intermediate of the gas-phase ligand exchange Mo(CH2CHCH2)Cp(CO)2 + AlCl3 → MoCpCl(CO)2 + Al(CH2CHCH2)Cl2, spin singlet, original and newly formed bonds coexisting | PW6B95-D3(BJ)//ωB97X-D3(BJ) (remark: not checked against measurements) | ΔH(298 K) relative to separated reactants -41.2 kJ/mol
amorphous 5:1:3 indium-gallium-zinc oxide, O atom (bonded to 4 In; 2.91 Å from the defect) at an O vacancy holding two H (charge +2; as one H on metal and a hydroxyl; the missing O was bonded to 2 In and 1 Zn; nearest metals In at 2.0 Å, In at 2.1 Å, Zn at 2.3 Å, In at 3.2 Å and Zn at 3.3 Å) | HSE06 on r2SCAN geometries (remark: such values missed their lab check; a learned potential made the glass) | C_Q(¹⁷O) -2.76 MHz
amorphous SiO2 with 4.1 OH/nm², reaction [C11H19O2]* + Hf(NMe2)4 → NMe2* + [C11H19O2]Hf(NMe2)3* (Hf(NMe2)4 = tetrakis(dimethylamido)hafnium) at a full inhibitor layer of 2,2,6,6-tetramethyl-3,5-heptanedione (enol) (bound by Hthd + OH* → C11H19O2* + H2O; 1.4 per nm²), less one molecule per cell,, lateral cell area: 1.45 nm² | HSE06-D3(BJ)//r2SCAN+rVV10 (remark: not checked against measurements; from a constrained structure, not a true saddle; one patch of a glass that a learned potential made; the slab has a lower form) | transition-state energy relative to the separated reactants 1.07 eV | activation barrier from the adsorbed state 2.23 eV
ferroelectric orthorhombic hafnia, titanium substitutional on hafnium (Ti_Hf) | HSE06 hybrid DFT (remark: this method missed its lab check on levels) | zero-phonon line for hole capture in charge state -1 3.71 eV | relaxation energy for hole capture in charge state -1 1.02 eV | average phonon energy ⟨ħω⟩ for hole trapping at a defect of charge -1 71 meV | lower limit on the Huang–Rhys factor for hole capture by a center of charge -1 14.3 | crossing-point barrier for nonradiative multiphonon hole capture by the center in charge state -1 1.78 eV | emission peak energy for radiative hole capture in charge state -1 2.70 eV
substitutional nitrogen impurity (N_O) in amorphous Ga2O3, O site, first coordination shell in the undefected structure: 3 Ga at 1.79, 1.86, 1.98 Å | r2SCAN meta-GGA (remark: a learned potential made the glass; not checked against measurements, and a related check on crystals missed; one site in one model) | E(−/+) - E_VBM 0.77 eV
CCHCH2CCCH2CHC_ads on iridium (211) | optB88-vdW//rev-vdW-DF2 (remark: the same calculation in rev-vdW-DF2 missed its lab check) | formation energy relative to CH4(g) and H2(g) 7.42 eV
bare Cu(111), bis(ethylcyclopentadienyl)ruthenium adsorbed on a full inhibitor layer of pyrrole (bound by pyrrole → C4H4N* + ½ H2; 4.0 per nm²), less one molecule per cell,, 1.48 nm² cell | transition-state theory on optB88-vdW//r2SCAN+rVV10 (remark: not checked against measurements; with estimated vibrations) | Arrhenius activation energy Ea,des for desorption of the intact molecule, T = 250 °C 1.14 eV | 150 °C rate constant for desorption as the intact molecule, as log10(k/s⁻¹) 4.7 | 250 °C rate constant for desorption as the intact molecule, as log10(k/s⁻¹) 7.3 | 350 °C rate constant for desorption as the intact molecule, as log10(k/s⁻¹) 9.0
clean Ru(0001) vs. amorphous SiO2 with 4.1 OH/nm², initial uptake of (1-ethyl-1,4-cyclohexadiene)(ethylbenzene)ruthenium after the inhibitor acetylacetone (enol) (100 Pa; a layer with a one-molecule gap in each cell wherever it stays), gas-phase precursor at a pressure of 10 Pa | transition-state theory on r2SCAN+rVV10 (no better than guessing on published processes) (remark: this method missed its lab check on sticking probabilities; first steps on ideal surfaces, not a film's selectivity; one patch of a glass that a learned potential made; the limits are for a further step that takes 1 s or no time; the reference surface relaxed to a lower form; the slab has a lower form; this approach missed its lab check on selectivity; uptake on Ru(0001) is rough; uptake on SiO2 is rough) | lower bound on log10 of the ratio of uptake rates, Ru(0001) to SiO2, at 150 °C -16.8 | lower bound on log10 of the ratio of uptake rates, Ru(0001) to SiO2, at 250 °C -14.1 | lower bound on log10 of the ratio of uptake rates, Ru(0001) to SiO2, at 350 °C -11.8 | maximum log10 ratio of uptake rates, Ru(0001) over SiO2, at 150 °C (upper bound) -12.4 | maximum log10 ratio of uptake rates, Ru(0001) over SiO2, at 250 °C (upper bound) -6.9 | maximum log10 ratio of uptake rates, Ru(0001) over SiO2, at 350 °C (upper bound) -4.2
copper dialuminide (CuAl2) [I4/mcm], argon substitutional on aluminum (Ar_Al) | r2SCAN meta-GGA | relaxation volume V_rel calculated with a supercell of 192 lattice sites 18.1 Å3 | separation between the defect atom and its nearest Al neighbour 2.84 Å | Δr(Ar), displacement of the defect atom from the site centre 0.40 Å
H⁻ formation from gaseous PH2F by electron-induced ion-pair dissociation, leaving PHF⁺ | ωB97M-V//ωB97X-D3(BJ) (remark: not checked against measurements) | thermochemical threshold Eth(0 K) 11.79 eV
indium gallium zinc oxide (ZnInGaO4) [R3m], antimony substitutional on zinc (Sb_Zn) | r2SCAN meta-GGA | net atomic charge of Sb from Bader analysis, defect charge state +3 2.95 e | net atomic charge of Sb from Bader analysis, defect charge state +2 2.50 e | net atomic charge of Sb from Bader analysis, defect charge state +1 2.06 e
F2 adsorbed on Ru(0001), with a quarter layer of O in hcp hollows (2×2), coverage 0.99 per nm², reacted: split into 2 × F (on Ru), 1 F-F bond opened | r2SCAN+rVV10 | nonlocal correlation contribution to the adsorption energy (dispersion) -0.18 eV
a free-standing (001) film of 6 cation layers cut from monoclinic (P21/c) ZrO2, bare | r2SCAN+rVV10 (remark: not checked against measurements) | surface energy (mean of both faces) 1.82 J/m^2 | energy measured from that of the bulk P21/c monoclinic structure 509.8 meV per cation | abs. face-to-face vacuum-level offset 0.00 eV
reaction Al(EtCp)(CH3)2* → Al(EtCp)(CH3)* + CH3* on Al/Ni-terminated NiAl(110) | rev-vdW-DF2 | breaking Al-C bond distance at the TS 2.64 Å | abs(ν_imag) at the TS, rigid slab 92 cm⁻¹ | q_ads(TS), net Bader charge -0.17 e | zero-point vibrational energy correction to the forward reaction barrier 0.03 eV
the aqueous cleavage of the Ge-O bond of Ge(OH)3-OSiH3 (a cluster model of SiGe's oxide) by H3PO4, 3 further explicit waters, etchant at 1 mol/L, associative path | ωB97M-V/C-PCM//B3LYP-D4 (remark: this method missed its lab check; the change with temperature is unreliable) | log10 of the Eyring rate constant per bond (s⁻¹) at 80 °C and 1 M etchant 5.1 | log10 of the Eyring rate constant per bond (s⁻¹) at 160 °C and 1 M etchant 4.3
silicon (Si), yttrium on a lattice site (Y_Si), chemical potentials referenced to the elemental phases | HSE06 hybrid DFT (remark: not converged with the cell's size; a hybrid suits this metal reservoir poorly; not checked against measurements) | formation energy (charge +1, Fermi level at VBM) 2.15 eV | formation energy (charge 0, Fermi level at VBM) 2.52 eV
the gas-phase dissociative electron attachment e⁻ + GeCl3(SMe) → GeCl3 + SMe⁻ | r2SCAN-D4//ωB97X-D3(BJ) (remark: not checked against measurements) | thermochemical threshold Eth(0 K) 1.18 eV
indium(III) antimonide (InSb), silicon interstitial defect (Si_i) | DD-RSH-CAM (remark: a lower state may be missing; this method missed its lab check) | max. stable charge state q 2 e | lower limit of the stable charge states 0.00 e
ordered In0.125Al0.875N [Cm], boron interstitial defect (B_i), ordered alloy, Δμ_B = -2.55 eV relative to the elemental phase | r2SCAN with HSE06 band edges (remark: a lower state may be missing; not checked against measurements) | formation energy (charge +2, Fermi level at VBM) 1.09 eV | formation energy (charge +1, Fermi level at VBM) 4.03 eV | formation energy (charge 0, Fermi level at VBM) 7.78 eV | formation energy (charge -1, Fermi level at VBM) 12.01 eV | formation energy (charge -2, Fermi level at VBM) 16.97 eV
amorphous Ga-Zn-O with Ga:Zn = 5:1, Ga atom (with a share of the trapped electrons; neighbours O at 1.83, 1.88 and 1.98 Å; nearest metal Ga at 2.44 Å; 1.7 Å from the defect) at an O vacancy holding one H (charge -1; as H on metal; the missing O was bonded to 3 Ga; nearest metals Ga at 1.5 Å, Ga at 1.7 Å, Ga at 1.9 Å, Ga at 3.3 Å and Ga at 3.5 Å) | LAK ΔSCF on r2SCAN geometries (remark: not checked against measurements; a learned potential made the glass; metals trap two of the electrons, and in HSE06 such forms are almost never as stable as charge +1; without the cell's charged background, about 0.2 eV higher per unit of positive charge) | Ga 2p XPS binding energy shift vs. the mean over Ga atoms in the defect-free film -0.57 eV
aqueous cleavage of the Ge-O bond of GeH2(GeH3)-OH (a cluster model of germanium) by F⁻, 3 additional explicit water molecules, 1 M etchant, associative mechanism | ωB97M-V/SMD//B3LYP-D4 (remark: this method missed its lab check; rough, as its top isn't a saddle) | largest free energy barrier at 25 °C measured from the reactants or any preceding minimum 79.5 kJ/mol | log10 of the Eyring rate constant per bond (s⁻¹) at 25 °C and 1 M etchant -1.1 | log_10 of the per-bond second-order Eyring rate constant (M⁻¹ s⁻¹) at 25 °C in the dilute limit -1.1
gas-phase reaction Al(C2H5)2Cl → Al(C2H5)(CH2)Cl + CH3 | a collision-limit estimate on CCSD(T)//PBE0-D3(BJ) with Lindemann falloff (remark: not checked against measurements) | log10 of an upper bound on the rate constant in s⁻¹ at 300 °C, in 100 Pa of N2 -11.8
amorphous SiBCN (hydrogen content 8 at.%, cell composition Si28B24N54C8H10), reaction Si-N + HF → Si-F + H-N of one molecule with one Si-N bond, at one 1.74 Å bond picked as typical, with the attacked Si bonded to 4 N, and the leaving N to 1 B and 2 Si at angles of 116° and 121° to the bond, before the molecule comes | r2SCAN+rVV10 (remark: the glass is a bond-switching model) | atoms-in-molecules (AIM) charge on the Si undergoing attack 3.10 e | QTAIM charge of the leaving N atom -2.31 e
Si2Cl6 adsorbed on the bare (111) facet of Rh, adsorbed without dissociation, 1.01/nm² | r2SCAN+rVV10 (remark: at best metastable, as a reacted form is lower in r2SCAN+rVV10) | q_ads (Bader, net) -0.10 e | change in work function on adsorption (ΔΦ) -0.69 eV